Calculated properties

Calculations on Ti_6 cluster on β-Si3N4(10-10) with 4.5 NH2 and 4.5 NH groups per nm² (lowest-energy 3D or upright configuration) with r2SCAN+rVV10 (remark: may include a change of the surface itself) yield a shortest Ti-Ti bond length in the cluster of 2.42 Å, a d_min to surface N of 2.14 Å, a Q_Bader of the cluster of 1.30 e, a Hirshfeld net spin population N↑ − N↓ of the cluster of 4.1 μ_B and a cluster adhesion energy referenced to the unrelaxed gas-phase cluster in its supported shape (positive means bound) of 4.45 eV.